Computed values

Within PBE0, AgO2Pt [P2/m] is found to have a calculated band gap E_g of 2.43 eV.

In7GaAs4Sb4 [Pm] was studied in PET-OMat-S (machine-learned potential), where its bulk modulus equals 43 GPa.